formula	system	functional	remark	Fermi contact term for ⁶⁹Ga [MHz]	⁶⁹Ga anisotropic hyperfine parameter b (A∥ = a + 2b) [MHz]
cubic GaAs	Ir in an interstitial position, charge +2, spin 1/2, about Cs symmetry, nucleus: Ga with 4 As at 2.46 to 2.47 Å, 4.14 Å from the atom with the most spin	PBEsol on HSE06 geometries	rough, as it's sensitive to the k-mesh; the isotropic part lacks core polarization	103	5.50